Computed values

With DFT (r2SCAN), we obtain for the (100) surface of CdAu₂GeTe₂Se₂ (C2) (remark: on (100), next to Au) a dissociative adsorption barrier of gas-phase H₂ (r2SCAN) of 1.015 eV, a TS energy for H₂ bond scission calculated with the r2SCAN meta-GGA of 1.02 eV and a r2SCAN dissociative adsorption energy of H₂ (adjacent fragments) of 0.79 eV.
With DFT (r2SCAN), we obtain for the (130) surface of Zr4GaN2 (Cmcm) (remark: on (130), with the saddle 0.17 eV below the gas) a dissociative adsorption barrier of gas-phase H₂ (r2SCAN) of 0 eV.